{"formula": "monolayer of MgBr2 stacked on an identically oriented SnSe2 monolayer in the AbC AbC arrangement", "case": "registry given bottom first, anions in caps, strained to a shared lattice constant a", "xc": "LDA", "remark": "not checked against measurements", "vdW gap d_vdW (atomic plane to atomic plane) [angstrom]": 3.083, "electrostatic potential of the top vacuum region relative to the bottom one [mV]": 176.8, "rigid-layer shear (C) mode frequency [1/cm]": 15.2, "LB mode frequency (rigid-layer approximation) [1/cm]": 29.3}
{"formula": "bilayer of SnSSe (S-Sn-Se from the bottom) in AbC AcB stacking", "case": "stacking order: bottom → top, anions: uppercase", "xc": "rev-vdW-DF2", "remark": "not checked against measurements; sensitive to the choice of valence shells", "vdW gap d_vdW (atomic plane to atomic plane) [angstrom]": 2.965}
{"formula": "a bilayer of ZrSSe (Se-Zr-S from the bottom) on HfSe2 in AbC AcB stacking", "case": "sites lettered from the bottom, anions in capitals, strained to a common lattice", "xc": "optB86b-vdW", "remark": "not checked against measurements; sensitive to the choice of valence shells", "vdW gap d_vdW (atomic plane to atomic plane) [angstrom]": 3.097}
{"formula": "SnSSe (S/Sn/Se, bottom to top) atop monolayer ZrSe2, AbC AcB stacking", "case": "registry given bottom first, anions in caps, strained to a shared lattice constant a", "xc": "optB86b-vdW", "remark": "not checked against measurements; rough, as the gap is nearly or fully closed; sensitive to the choice of valence shells", "vdW gap d_vdW (atomic plane to atomic plane) [angstrom]": 2.951}
{"formula": "an antiparallel bilayer of CdI2-type ZnBr2 on PtSe2 in AbC AcB stacking", "case": "sites lettered from the bottom, anions in capitals, strained to a common lattice", "xc": "rev-vdW-DF2", "remark": "not checked against measurements; sensitive to the choice of valence shells", "vdW gap d_vdW (atomic plane to atomic plane) [angstrom]": 3.151}
{"formula": "PtSSe/PtS2 van der Waals bilayer in AbC AbC stacking, upper PtSSe layer with Se facing PtS2, S facing vacuum and Pt in between", "case": "registry given bottom first, anions in caps, strained to a shared lattice constant a", "xc": "rev-vdW-DF2", "remark": "not checked against measurements; sensitive to the choice of valence shells", "vdW gap d_vdW (atomic plane to atomic plane) [angstrom]": 2.676}
{"formula": "bilayer of GaSe-type GaInSe2 (Se-Ga-In-Se from the bottom) in AbbA CbbC stacking", "case": "stacking order: bottom → top, anions: uppercase", "xc": "r2SCAN+rVV10", "vdW gap d_vdW (atomic plane to atomic plane) [angstrom]": 3.196, "LB mode frequency (rigid-layer approximation) [1/cm]": 22.3}
{"formula": "bilayer of MoSiGeN4 (N-Si-N-Mo-N-Ge-N from the bottom) on WSi2N4 in AbBcBbA BcCaCcB stacking", "case": "registry given bottom first, anions in caps, strained to a shared lattice constant a", "xc": "LDA", "remark": "not checked against measurements", "vdW gap d_vdW (atomic plane to atomic plane) [angstrom]": 2.991, "electrostatic potential of the top vacuum region relative to the bottom one [mV]": -410.5, "rigid-layer shear (C) mode frequency [1/cm]": 15.2, "LB mode frequency (rigid-layer approximation) [1/cm]": 24.7}